DFT results

| compound | space group | method | tin 5s occupation number per atom | Sn 5s-band center vs. VBM (occupied states) [eV] | tin 5p occupation number per atom | Sn 5p-band center vs. VBM (occupied states) [eV] |
|---|---|---|---|---|---|---|
| ScVPt2Sn2 | Pmn21 | r2SCAN meta-GGA | 1.4 | -7.69 | 3.0 | -2.91 |